formula; symmetry; measured; method; result
BaMgPtAl; R3m, rhombohedral; -; DFT (r2SCAN); "colour parameter L* 81; a* value -5; color parameter b* 27; chroma C* 27"
Ba2NiOsO6; P-3m1; -; r²SCAN+U; "Ni spin moment magnitude (with SOC) 1.70 μ_B; Os spin moment magnitude (with SOC) 0.84 μ_B; net spin magnetisation including spin-orbit coupling 0.03 μB per formula unit"
Y3As2Se; Immm, orthorhombic; -; DFT (r2SCAN); "shortest Y–As distance 2.86 Å; shortest Y–Se distance 2.90 Å"
CdO; P6_3mc, hexagonal; CdO (monteponite, Fm-3m): bulk modulus 148 GPa (isothermal); DFT (r2SCAN); "∂Eg/∂p -1.5 meV/GPa; theoretical band gap volume deformation potential 0.17 eV; theoretical dE_g^dir/d ln V 0.17 eV; bulk modulus 107 GPa"
Y2AuGa3; P3m1, trigonal; -; DFT (r2SCAN); "rigidity modulus 53.4 GPa; E-modulus 133 GPa; ν 0.24; mass density 7.79 g/cm^3; bulk modulus 83.6 GPa; universal elastic anisotropy (AU) 0.35"
CoNiP; P4/nmm, tetragonal; -; hybrid DFT (HSE06); theoretical E_gap 0.00 eV
La4PdN2; Cmcm, orthorhombic; -; DFT (r2SCAN); "5d orbital population per La atom (occupied states) 1.8; lanthanum 5d band centre (filled states only, Fermi level at zero) -2.08 eV; 4f orbital population per La atom (occupied states) 0.2; lanthanum 4f band centre (filled states only, Fermi level at zero) -2.11 eV; 4d orbital population per Pd atom (occupied states) 9.2; palladium 4d band centre (filled states only, Fermi level at zero) -3.47 eV"
Ca3Au2Bi; P-3m1, trigonal; -; DFT (r2SCAN); "ε″ (interband, 0.5 eV) 40; ε″ (interband, 0.75 eV) 24; ε″ (interband, 1 eV) 36; ε″ (interband, 1.25 eV) 27; ε″ (interband, 1.5 eV) 27; ε″ (interband, 2 eV) 16"